Calculated properties

Formula & Symmetry & Theory & ΔEf [eV per atom] \\
\hline
NaCaSb & #216 & r²SCAN+rVV10 & -0.9 \\